DFT results

1. (101)-oriented α-cristobalite SiO2 with a single-silanol surface concentration of 4.9 × 10¹⁴ cm⁻², intact adsorbed TiBr4, θ = 0.61 nm⁻²: r2SCAN on r2SCAN+rVV10 geometries adsorption-induced vacuum level shift ΔE_vac (relative to the surface without adsorbate) 0.29 eV
2. cadmium sulfide (space group P6_3mc), IDB*-type inversion domain boundary on the (11-20) plane: r2SCAN (remark: not checked against measurements) fault energy per unit area 122 mJ/m²
3. O_i defect in amorphous In-Ga-Zn oxide, cation ratio In:Ga:Zn = 3:2:1, at a site where it rests at charge 0 as a peroxide ion, with O bonded to Ga at 1.91 Å, In at 2.16 Å, and O bonded to Zn at 1.98 Å, Ga at 2.01 Å: r2SCAN (remark: a learned potential made the glass; not checked against measurements, and a related check on crystals missed; one site in one model) transition level (0/2−) above E_v 0.61 eV
4. wurtzite gallium nitride (space group P6_3mc), nitrogen self-interstitial, q = +2, S = 1/2, approximately C1 symmetry: HSE06 total spin population on the Ga atoms 0.08 electrons, total spin population on the N atoms 0.92 electrons
5. Mo(110)-(2×1)-O (θ = 1/2, 3-fold hollow sites), F atom (bonded to 3 Mo of the surface; one of 2 alike) of reacted F2 (split into 2 × F (on Mo)), θ = 0.89 nm⁻²: r2SCAN ΔSCF on r2SCAN+rVV10 geometries (remark: not checked against measurements; other products may be lower) F 1s core-level shift vs. F-bonded F in gaseous F2 (adsorbate-free surface work function added to the binding energy) -7.27 eV, ΔBE_initial(F 1s) vs F bonded to F in gas-phase F2 (adsorbate-free surface WF added) -2.37 eV, final-state effect on the fluorine 1s core-level shift from fluorine bonded to another F atom in an isolated F2 molecule after vacuum-level alignment with the adsorbate-free surface's work function -4.90 eV
6. the gas-phase dissociation Ru(CO)(N2)⁻ → Ru(CO)⁻ + N2: ωB97M-V//ωB97X-D3(BJ) (remark: not checked against measurements; unsure, as CCSD(T) disagrees) dissociation energy at 0 K 0.90 eV
7. zinc-blende boron phosphide, arsenic-on-phosphorus substitution, using elemental reference phases for the atomic chemical potentials: r2SCAN with HSE06 band edges (remark: not checked against measurements) formation energy with the Fermi level at midgap 0.87 eV, favored charge state for the Fermi level at the gap center 0.00 e
8. alpha-boron oxide (space group P3_121): rev-vdW-DF2 (remark: not checked against measurements; has imaginary modes) harmonic-phonon reaction enthalpy for formation from α-boron and O2 gas (298 K, 1 bar) -2.445 eV atom⁻¹
9. gas-phase dissociative ionization e⁻ + RhCp(CO)(N2) → RhCp(N2)⁺ + CO + 2 e⁻: PBE0-D3(BJ)//ωB97X-D3(BJ) (remark: not checked against measurements) thermochemical threshold at 0 K 8.79 eV
10. the gas-phase ion-pair formation e⁻ + SiMe3(OEt) → SiMe3⁺ + OEt⁻ + e⁻: r2SCAN-D4//ωB97X-D3(BJ) (remark: not checked against measurements) thermochemical threshold at 0 K 9.48 eV
11. hydrolytic Si–N scission mediated by aqueous HF in a SiF3-N(SiH3)2 cluster representing silicon nitride, associative attack at 1 molar etchant, with 3 more water molecules included explicitly: LC-ωPBE-D3(BJ)/SMD//B3LYP-D4 (remark: this method missed its lab check) Gibbs free energy of the reactant complex relative to the separated reactants at 25 °C 34.1 kJ/mol, relative Gibbs energy of TS1 (Si-F bond forming and H transfer, 25 °C, separated reactants taken as zero) 37.1 kJ/mol, ΔG(INT1, adduct) at 25 °C relative to separated reactants -4.0 kJ/mol, ΔG of TS2 vs. separated reactants (H transfer, 25 °C) 21.0 kJ/mol, relative free energy at 25 °C of the adduct formed as the second intermediate, with the sum of the isolated reactants set to zero 10.1 kJ/mol, G(TS3, Si-O forming) − G(separated reactants) at 25 °C 19.3 kJ/mol
12. bare, unpassivated amorphous InGaZnO4, O atom (bonded to C, and to Zn of the surface) of intact adsorbed Mo(CO)6, θ = 0.86 nm⁻²: HSE06 ΔSCF on r2SCAN+rVV10 geometries (remark: its lab check passed, but had no case like this; one small patch, and a learned potential made the glass) O 1s binding energy (referenced to the vacuum level of the adsorbate-free surface, calibrated to one measured line) 539.74 eV, XPS chemical shift of O 1s from the substrate component 3.69 eV